According to r2SCAN with the coupling to phonons, YMgCu4 (F-43m) has an electronic specific heat coefficient γ calculated with r2SCAN of 6.94 mJ/(mol K²). At the r2SCAN with the coupling to phonons level, orthorhombic Th₃C₂O (Immm) shows an electronic specific heat coefficient γ calculated with r2SCAN of 8.86 mJ/(mol K²). According to r2SCAN with the coupling to phonons, β-brass (CuZn) (Pm3̄m) has an electronic specific heat coefficient γ calculated with r2SCAN of 1.44 mJ/(mol K²). According to r2SCAN with the coupling to phonons, AuCu3-type YSn₃ has an electronic specific heat coefficient γ calculated with r2SCAN of 11.99 mJ/(mol K²). According to r2SCAN with the coupling to phonons, orthorhombic Ti₄CuO₂ (Cmcm) has an electronic specific heat coefficient γ calculated with r2SCAN of 15.01 mJ/(mol K²). According to r2SCAN with the coupling to phonons, monoclinic HfZr₂C₂ (C2/m) has an electronic specific heat coefficient γ calculated with r2SCAN of 5.61 mJ/(mol K²). According to r2SCAN with the coupling to phonons, anti-CdI2-type dititanium monoxide has an electronic specific heat coefficient γ calculated with r2SCAN of 2.72 mJ/(mol K²). At the r2SCAN with the coupling to phonons level, Ba2CaGe2N2 (P21/m) shows an electronic specific heat coefficient γ calculated with r2SCAN of 3.37 mJ/(mol K²).